DFT results

crystal	symmetry	theory	Cu-projected mean phonon frequency [1/cm]	Sn-projected mean phonon frequency [1/cm]	F-projected mean phonon frequency [1/cm]
CuSnF<sub>6</sub>	C2/c, monoclinic	DFT-r2SCAN	206	216	306